1. cubic diamond (C), Zn(C) defect, in its lowest form at each charge: HSE06 hybrid DFT (remark: the spin is unsure) change in defect formation energy at -1.5% volumetric strain under hydrostatic deformation, charge state 0 443 meV, change in defect formation energy at +1.5% volumetric strain under hydrostatic deformation, charge state 0 -434 meV, ΔEf at -2% biaxial strain in the (001) plane, lowest-energy defect orientation, q = 0 829 meV, ΔEf at +2% biaxial strain in the (001) plane, lowest-energy defect orientation, q = 0 -1129 meV, E_form(ε = -1%) − E_form(ε = 0), uniaxial σ ∥ [110], q = 0, lowest-energy orientation 215 meV, E_form(ε = +1%) − E_form(ε = 0), uniaxial σ ∥ [110], q = 0, lowest-energy orientation -340 meV
2. the product complex of the gas-phase ligand exchange MoCl4 + Al(N(CH3)2)3 → Mo(N(CH3)2)Cl3 + Al(N(CH3)2)2Cl, triplet: ωB97X-D3(BJ) Mo-Cl bond length (bond that breaks during the reaction) 3.98 Å, Mo-Cl MBO (bond broken on reaction) 0.00, Al-N bond length (bond that breaks during the reaction) 1.95 Å, Al-N MBO (bond broken on reaction) 0.57, r_Mo–N (bond formed during the reaction) 2.06 Å, Mo-N MBO (bond formed on reaction) 0.75
3. polar orthorhombic (Pca21) ZrO2 with Y on 12.5% of the cation sites and Mo on 6.25% of the cation sites, stress-free, one quasi-random Zr26Y4Mo2O64 cell: r²SCAN+rVV10 average QTAIM atomic charge of Y 2.25 e, average QTAIM atomic charge of Zr 2.69 e, average QTAIM atomic charge of Mo 2.84 e, average QTAIM atomic charge of O -1.32 e
4. non-polar Pbcn phase of HfO₂ with 6.25% of the cations replaced by In and 1.56% of the O sites vacant for charge compensation, stress-free, one quasi-random Hf30In2O63 cell: r²SCAN+rVV10 average QTAIM atomic charge of In 1.99 e, average QTAIM atomic charge of Hf 2.73 e, average QTAIM atomic charge of O -1.36 e
5. α-quartz SiO2(0001) with 9.7 geminal silanols per nm², ordered monolayer of the aminosilane C8H21NSi (O-H* + R-SiMe2(NMe2) → O-SiMe2R* + HNMe2, R = butyl), 2.44 molecules per nm², 2 per cell: rev-vdW-DF2 (remark: this kind of calculation missed its lab check) ML thickness (top atom of uncoated substrate to top atom of film, leaving out H) 5.7 Å
6. SiF₂CH₃_ads on molybdenum (110): r²SCAN+rVV10//rev-vdW-DF2 (remark: the same calculation in rev-vdW-DF2 missed its lab check) ΔE_form (ref. CH₄(g), SiH₄(g), HF(g), H₂(g)) -3.91 eV
7. reaction Co(iPr-amd)2* → Co(CH3CH(CH3)NC(CH3)NC(CH3)CH3)(iPr-amd)* + H* on Co/Si-terminated CoSi(100), iPr-amd: N,N'-diisopropylacetamidinate: harmonic transition-state theory on r²SCAN+rVV10//rev-vdW-DF2 (remark: the same calculation in rev-vdW-DF2 missed its lab check on barriers; the energy of spin polarization is rev-vdW-DF2's; may be bound too weakly, as this method favours another spin; the slab's lower magnetic state isn't used) log10(k_rev/s⁻¹) at 300 °C, per site at unit coverages 9.9, log10 of the reaction probability per incident gas molecule at 300 °C 0.0
8. beta-Si₃N₄, Cr(Si) defect, in its lowest form at each charge: DD-r²SCAN (remark: the supercell may bias an open shell's anisotropy; not checked against measurements) algebraically smallest eigenvalue of Pij, the elastic dipole tensor, in the 0 charge state (positive if the crystal expands) 5.0 eV, middle principal value of the elastic dipole tensor Pij at q = 0 (positive = expands the crystal) 8.4 eV, highest principal component of the elastic dipole tensor, P_max (charge state 0, positive for expansion of the host) 9.9 eV
9. lone Ni atom on a substrate-free pristine 1H-MoS₂ single layer: HSE06+rVV10 on r²SCAN+rVV10 geometries (remark: not checked against measurements) penetration barrier through the sheet from the landing site 3.45 eV
10. the gas-phase addition WO2Cl2 + H2O → WO(OH)2Cl2: ωB97X-D3(BJ) Δ‡S at 298 K and 1 bar (singlet PES, referenced to separated reactants) -151.7 J/(mol K), change in zero-point energy on going from the free reactants to the singlet transition state -0.6 kJ mol⁻¹
11. rearranged form of bare β-Ga2O3(010), after adsorbing 7.3 HBr per nm², removal of one surface atom as H2O(g), 1.37 nm² cell: RPBE//r²SCAN+rVV10 (remark: not checked against measurements; a rebuilt layer, which a real surface needn't reach; an upper bound) energy cost of removal at the easiest site found, with any ligands abstracted from the surface 0.97 eV
12. H-covered Ge(110), reaction Ge2H6(g) + H* → GeH3* + GeH4(g) (exchange with a surface group; the molecule's Ge atom gives one of its own H atoms to the leaving group, and takes the surface's) at a surface Ge atom, 1.36 nm² cell: HSE06-D3(BJ)//r²SCAN+rVV10 (remark: not checked against measurements) energy of adsorption before reaction, with negative values for bound states -0.37 eV, E(separated products) − E(separated reactants) -0.33 eV, reaction energy to the adsorbed product state, referenced to the separated reactants, before desorption -0.56 eV, desorption energy of the volatile product 0.22 eV
13. gas-phase ion-pair formation e⁻ + Si(CH2tBu)(OMe)3 → Si(CH2tBu)(OMe)2⁺ + OCH3⁻ + e⁻: ωB97M-V//ωB97X-D3(BJ) (remark: not checked against measurements) 0 K thermochemical limit for the reaction 9.32 eV
14. amorphous InGaZnO4 of low density (4.75 g/cm³), Ga atom (bonded to 4 O; 3.16 Å from the defect) at interstitial H (charge +1; as a hydroxyl; nearest metals Zn at 2.4 Å, In at 2.5 Å, Zn at 2.8 Å, Zn at 2.9 Å and Ga at 3.2 Å): HSE06 on r²SCAN geometries (remark: such values missed their lab check; a learned potential made the glass; includes a lasting rearrangement of the glass) ⁷¹Ga quadrupolar coupling constant C_Q 22.2 MHz
15. fcc copper (111) junction with a 3-atomic-plane Ta-terminated rock-salt TaN(111) liner, listed from the bottom up, matched at 13:9:13 surface cells, strained by up to 1.5%, each crystal's close-packed rows turned from the last one's by 14° then 14°, the two leads twinned: PBEsol + Landauer transport (remark: the same calculation in r2SCAN missed its lab check on sharp joins of pure metals; an idealized interface) Sharvin-corrected specific resistance 1.00 fΩ m², mean electron reflectivity 52.7 %, G/A (Landauer) 0.5259 ×10¹⁵ S/m²
16. Σ9 (221)[1-10] symmetric tilt grain boundary in CsCl-type RuAl doped with interstitial oxygen, 1.25 solute atoms per nm²: r2SCAN meta-GGA minimum O-Al distance 1.85 Å, minimum O-Ru distance 2.11 Å, q_Bader(O solute) -1.44 e, solute-induced expansion normal to the boundary (relative to the clean boundary) 0.06 Å
17. reaction Ir(EtCp)(chd)(g) + 35/2 H2(g) → Ir(s) + 13 CH4(g), chd: 1,3-cyclohexadiene: rev-vdW-DF2 (remark: this method missed its lab check, putting depositions too far uphill) electronic energy of reaction -14.19 eV, ΔrG at 200 °C, pi = 1 bar for every gas -9.39 eV, ΔrG at 300 °C, pi = 1 bar for every gas -8.92 eV, ΔrG at 400 °C, pi = 1 bar for every gas -8.39 eV
18. Ti(NH)I + H → Ti(NH) + HI reaction with all species adsorbed on N/Ti-terminated TiN(100): harmonic transition-state theory on optB88-vdW//rev-vdW-DF2 (remark: the same calculation in rev-vdW-DF2 missed its lab check on barriers; no saddle, and the path may rise further) log10 of the forward rate constant in site⁻¹ s⁻¹ at 200 °C and unit coverages -13.8, log10 of the forward rate constant in site⁻¹ s⁻¹ at 300 °C and unit coverages -8.8, log10 of the forward rate constant in site⁻¹ s⁻¹ at 400 °C and unit coverages -5.3, log10(k_rev/s⁻¹) at 300 °C, per site at unit coverages 13.1
19. added Mo atom in organosilicate glass (SiCOH), methyl-to-silicon ratio 2:3, charge +1, Fermi level at mid-gap, mean over cells' lowest sites: HSE06 on r²SCAN geometries (remark: not checked against measurements; the glass is a bond-switching model) formation energy with μ_Mo set to the energy of an isolated Mo atom -1.28 eV
20. Al₃Ti in I4/mmm, tetragonal, Si diffusing by the vacancy mechanism, on Al's site, paired with a vacancy of Al: PBEsol on r²SCAN geometries (remark: the same calculation in r2SCAN missed its lab check; an upper bound) Ea for diffusion at constant cv 0.81 eV
21. amorphous TiO₂ surface with an OH density of 4.1 nm⁻², reaction [C2H3O2]* + Ru(tmm)(CO)3 → [C2H3O2]Ru(tmm)(CO)2* + CO (Ru(tmm)(CO)3 = tricarbonyl(trimethylenemethane)ruthenium) at a full inhibitor layer of acetic acid (bound by AcOH + OH* → C2H3O2* + H2O; 4.1 per nm²), 1.46 nm² cell: HSE06-D3(BJ)//r²SCAN+rVV10 (remark: not checked against measurements; an unconfirmed saddle; one patch of a glass that a learned potential made) energy of the transition state with respect to the separated reactants 1.10 eV, activation barrier relative to the adsorbed state 2.00 eV
22. the gas-phase dissociation Pt(PF3) → Pt + PF3: B2GP-PLYP-D3(BJ)//ωB97X-D3(BJ) (remark: not checked against measurements; includes a large, rough spin-orbit shift; a ground state's spin is unsure) bond dissociation energy D_0 3.09 eV
23. 5-layer stack of BN in Ab Ca Ab Ba Ac stacking, sites lettered from the bottom, anions in capitals: r²SCAN+rVV10 interlayer distance between the facing atomic planes of layers 1 and 2 from the bottom 3.275 Å, interlayer distance between the facing atomic planes of layers 2 and 3 from the bottom 3.262 Å, interlayer distance between the facing atomic planes of layers 3 and 4 from the bottom 3.273 Å, interlayer distance between the facing atomic planes of layers 4 and 5 from the bottom 3.275 Å
24. amorphous Al₂O₃ surface with an OH density of 7.2 nm⁻², reaction O-H* + Ru(tmm)(CO)3 → O-Ru(CO)3(tmm·H)* (Ru(tmm)(CO)3 = tricarbonyl(trimethylenemethane)ruthenium) at a full inhibitor layer of bis(dimethylamino)dimethylsilane (bound by SiMe2(NMe2)2 + H* → SiC4H12N* + C2H7N; 1.8 per nm²), less one molecule per cell,, 1.11 nm² cell, gas at 10 Pa: transition-state theory on HSE06-D3(BJ)//r²SCAN+rVV10 (remark: not checked against measurements; no saddle was found; one patch of a glass that a learned potential made; the product can fall back, so it assumes a further step that takes 1 s; the products lie above the transition state; the slab has a lower form; with estimated vibrations) log10(net TOF / s⁻¹) at 150 °C, without competing reactions -14.3, log10(net TOF / s⁻¹) at 250 °C, without competing reactions -14.3, log10(net TOF / s⁻¹) at 350 °C, without competing reactions -14.3
25. Pd₄SrB in Pnma, orthorhombic, r2SCAN structure, axes b < a < c: LAK average Fermi velocity 5.36 ×10⁵ m/s
26. a 4-layer stack of MoSe2 in AbA BcB AbA BaB stacking, sites lettered from the bottom, anions in capitals: rev-vdW-DF2 (remark: not checked against measurements) interlayer distance between the facing atomic planes of layers 1 and 2 from the bottom 3.153 Å, interlayer distance between the facing atomic planes of layers 2 and 3 from the bottom 3.155 Å, interlayer distance between the facing atomic planes of layers 3 and 4 from the bottom 3.162 Å
27. O₃ on an initially clean (100) surface of MgO, coverage 0.71 per nm², intact: r²SCAN+rVV10 (remark: the gap nearly closes, so it's sensitive to the cell and method) net QTAIM charge of the adsorbate -0.42 e, vacuum level shift ΔE_vac due to adsorption 0.20 eV
28. gas-phase dissociation Si(NMe2)4⁺ → Si(NMe2)3⁺ + NMe2: ωB97M-V//ωB97X-D3(BJ) (remark: not checked against measurements) dissociation energy at 0 K 1.81 eV
29. 3C-SiC in F-43m, N on C's site, charge +1, no free-carrier scattering, 1e20 defects/cm³: r²SCAN + T-matrix and Boltzmann transport (remark: this method missed its lab check on dopants that give free carriers; the change in the bonds probably reaches beyond the atoms calculated) mean phonon-defect scattering rate at 2 THz (mass perturbation only) 0.00033 ns⁻¹, mean phonon-defect scattering rate at 3 THz (mass perturbation only) 0.0017 ns⁻¹, mean phonon-defect scattering rate at 4 THz (mass perturbation only) 0.0058 ns⁻¹, mean phonon-defect scattering rate at 6 THz (mass perturbation only) 0.034 ns⁻¹, mean phonon-defect scattering rate at 8 THz (mass perturbation only) 0.16 ns⁻¹, mean phonon-defect scattering rate at 12 THz (mass perturbation only) 0.22 ns⁻¹
30. Ruddlesden-Popper phase Ca₂ZrO₄, (001) film at 0% biaxial strain, space group Pbca: r²SCAN+rVV10 (remark: not checked against measurements) ECN of Zr 6, greatest distance of any Zr atom from its ideal site 0.00 Å, greatest distance of any O atom from its ideal site 0.64 Å
31. monoclinic HfO2 in P21/c, C on O's site, charge +1, spin 1/2, on the O site with 3 Hf at a mean 2.08 Å, about C1 symmetry, nucleus: C with 1 O at 1.46 Å and 2 Hf at 2.14 to 2.20 Å, part of the defect and with the most spin: HSE06 hybrid DFT ¹³C hyperfine A-tensor eigenvalue closest to zero 21.3 MHz, ¹³C hyperfine tensor eigenvalue with the second-largest absolute value 27.7 MHz, largest-magnitude principal value of the ¹³C hyperfine tensor 218 MHz, core spin-polarisation contribution to the ¹³C Fermi contact term -73.1 MHz
32. bare, unpassivated NiSi(010) (space group No. 62, Pnma setting, b shortest), C atom (in C4F5; bonded to 2 C, and to Ni of the surface) of reacted hexafluorobutadiene (split into C4F5 (on Ni and Si) and F (on Si)), coverage 0.89 per nm²: RPBE ΔSCF on r²SCAN+rVV10 geometries (remark: its lab check passed, but had no case like this; the thin slab distorts; the surface is metastable, as it has a lower form; other products may be lower) C 1s core-level binding energy relative to EF (calibrated against one experimental peak) 283.15 eV